First-principles data

Crystal  Case  Functional  Remark  Minimum N–Zr interatomic distance in charge state -3 [Å]
baddeleyite (zirconium dioxide)  N in an interstitial position  DD-RSH-CAM  the guest may have taken a host atom's site  2.00